First-principles data

Q: What does DFT-r2SCAN give for CsLaCu2P2 (P-3m1)?
A: The nearest neighbours (Cu–P) is 2.37 Å, the nearest neighbours (La–P) is 3.06 Å and the nearest neighbours (Cs–Cu) is 3.65 Å.

Q: What does r2SCAN+rVV10 give for SbAt3Cl8 (P-1)?
A: The field gradient Vzz (Sb) is 11.5 ×10²¹ V/m², the field gradient's asymmetry (Sb) is 0.38, the quadrupole coupling size (Sb) is 151 MHz and the highest NQR line (Sb) is 44.2 MHz.

Q: What does DFT-r2SCAN give for Y12Mn5C15 (P-62m)?
A: The plasma frequency is 1.47 eV, the rms Fermi velocity is 1.94 ×10⁵ m/s, the resistivity times mean free path is 48.4 ×10⁻¹⁶ Ω m², the lowest plasma frequency is 1.22 eV, the highest plasma frequency is 1.86 eV and the resistivity times mean free path along best axis is 28.7 ×10⁻¹⁶ Ω m².

Task: estimate the DFT-r2SCAN result for Zr4AuGaN2 (P-6m2).
Answer: calculated band gap 0.00 eV

Q: What does DFT-r2SCAN give for NaLiTl2F8 (P2/m)?
A: The nearest neighbours (Li–F) is 1.91 Å, the nearest neighbours (Tl–F) is 2.20 Å and the nearest neighbours (Na–F) is 2.34 Å.

Task: estimate the r2SCAN+U shifted to the HSE06 gap result for tokyoite (Ba2MnV2O8(OH)).
Answer: calculated onset above band gap 0.60 eV, onset of direct absorption at 10 per μm 4.80 eV, direct absorption at 589 nm 0.00 per μm and efficiency of an ideal solar cell 0.5 μm thick by direct absorption 1.7 %

Q: What does r2SCAN+SOC give for C14H16N2O5S (P-1)?
A: The r2SCAN gap with the coupling is 3.17 eV.

Task: estimate the DFT-r2SCAN result for Sc2NbGa3 (Cmmm).
Answer: volume 17.6 Å³ per atom

Q: What does r2SCAN+U give for NaCuPd2F8 (C2/m)?
A: The volume is 13.0 Å³ per atom.

Q: What does DFT-r2SCAN give for NiGaSi (F-43m)?
A: The interband ε2 (0.5 eV) is 28, the interband ε2 (0.75 eV) is 7.0, the interband ε2 (1 eV) is 2.8, the interband ε2 (1.25 eV) is 3.1, the interband ε2 (1.5 eV) is 3.9 and the interband ε2 (2 eV) is 5.5.

Task: estimate the DFT-r2SCAN result for NiInZrS3 (P-1).
Answer: states at the Fermi level 0.20 per eV per atom

Q: What does DFT-r2SCAN give for Ca2LaPd (Pnma)?
A: The quadrupole coupling size (La) is 17.4 MHz, the highest NQR line (La) is 3.66 MHz, the field gradient Vzz (Pd) is -10.1 ×10²¹ V/m², the field gradient's asymmetry (Pd) is 0.68, the quadrupole coupling size (Pd) is 161 MHz and the highest NQR line (Pd) is 44.8 MHz.